Computed values

the gas-phase dissociative ionization e⁻ + BMe3(PMe3) → BMe2(PMe3) + CH3⁺ + 2 e⁻ by B2GP-PLYP-D3(BJ)//ωB97X-D3(BJ) (remark: not checked against measurements) → thermodynamic threshold (T = 0 K) 13.33 eV
the gas-phase dissociative ionization e⁻ + Cr(CO)5(N2) → Cr(CO)5⁺ + N2 + 2 e⁻ by ωB97M-V//ωB97X-D3(BJ) (remark: far from the other functionals; a ground state's spin is unsure) → thermodynamic threshold (T = 0 K) 8.25 eV
the gas-phase dissociative ionization e⁻ + SiF3(OSiMe3) → SiF3⁺ + OSiMe3 + 2 e⁻ by CCSD(T)//ωB97X-D3(BJ) (remark: not checked against measurements) → thermodynamic threshold (T = 0 K) 15.47 eV
gas-phase dissociative electron attachment e⁻ + Pt(CO)3(CNMe) → Pt(CO)3 + CNMe⁻ (as loosely held pieces), CNMe: methyl isocyanide by PBE0-D3(BJ)//ωB97X-D3(BJ) (remark: not checked against measurements) → thermodynamic threshold (T = 0 K) 1.26 eV
the gas-phase dissociative electron attachment e⁻ + VH(NHMe)3 → VH(NHMe)2 + NHMe⁻ by B2GP-PLYP-D3(BJ)//ωB97X-D3(BJ) (remark: not checked against measurements) → thermodynamic threshold (T = 0 K) 3.00 eV
dissociative ionization channel TiCl4(thf) + e⁻ → TiCl3(thf)⁺ + Cl + 2 e⁻ in the gas phase, thf: tetrahydrofuran by ωB97M-V//ωB97X-D3(BJ) (remark: not checked against measurements) → thermodynamic threshold (T = 0 K) 10.08 eV
gas-phase dissociative electron attachment e⁻ + YCl2(NHtBu) → YCl2 + NHtBu⁻ by r2SCAN-D4//ωB97X-D3(BJ) (remark: not checked against measurements) → thermodynamic threshold (T = 0 K) 3.31 eV
the gas-phase dissociative electron attachment e⁻ + YCp2(SiH3) → YCp(SiH3)⁻ + Cp by PBE0-D3(BJ)//ωB97X-D3(BJ) (remark: not checked against measurements) → thermodynamic threshold (T = 0 K) 3.81 eV
the gas-phase dissociative ionization e⁻ + VCl3(OSiMe3) → VCl3 + OSiMe3⁺ (rearranged) + 2 e⁻ by PBE0-D3(BJ)//ωB97X-D3(BJ) (remark: not checked against measurements) → thermodynamic threshold (T = 0 K) 9.96 eV
gas-phase ion-pair formation e⁻ + IrCp(CO)(thf) → Ir(CO)(thf)⁺ + Cp⁻ + e⁻, thf: tetrahydrofuran by B2GP-PLYP-D3(BJ)//ωB97X-D3(BJ) (remark: not checked against measurements) → thermodynamic threshold (T = 0 K) 8.62 eV
reaction ZrF4(AsH3)(g) + e⁻ → ZrF3(AsH3)⁻(g, weakly bound fragment complex) + F(g) by CCSD(T)//ωB97X-D3(BJ) (remark: not checked against measurements) → thermodynamic threshold (T = 0 K) 5.79 eV
the gas-phase dissociative ionization e⁻ + TaCl4(OMe) → TaCl4 + OCH3⁺ (rearranged) + 2 e⁻ by CCSD(T)//ωB97X-D3(BJ) (remark: not checked against measurements) → thermodynamic threshold (T = 0 K) 11.32 eV